Computed values

Zn(C2H5) adsorbed on the Mo (110) facet was studied in rev-vdW-DF2, where its sum of net atomic Bader charges over the adsorbate equals -0.05 e, its work function change upon adsorption at one adsorbate per 1.12 nm² equals -0.05 eV and its highest unscaled harmonic adsorbate frequency ω_max equals 2994 cm-1.
An N atom (bonded to H, and to N of the surface; accepting 2 H bonds from N) of intact adsorbed NH on β-Si3N4(0001) with 6.0 NH2 and 6.0 NH per nm² (coverage 0.67 per nm²) was studied in PBEsol ΔSCF on r²SCAN+rVV10 geometries (remark: its lab check passed, but had no case like this; at best metastable, as a reacted form is lower), where its N 1s BE (vs. E_vac of the adsorbate-free surface, one-point calibration to experiment) equals 401.67 eV and its XPS chemical shift of N 1s from the substrate component equals 1.12 eV.